vdW-DF2 run on Ba2ScAsS2O4 (space group I4/mmm) (remark: doubtful: the cell and its end members may not have kept one structure) finished: E_mix (ref. Ba₂ScAsO₆ and Ba₂ScAsS₆, both Fm-3m) = 259.7 meV/atom
DFT (r2SCAN) run on Ba₂ScAsS₃O₃ (space group Fmm2, No. 42) (remark: doubtful: the cell and its end members may not have kept one structure) finished: E_mix (ref. Ba₂ScAsO₆ and Ba₂ScAsS₆, both Fm-3m) = 149.6 meV/atom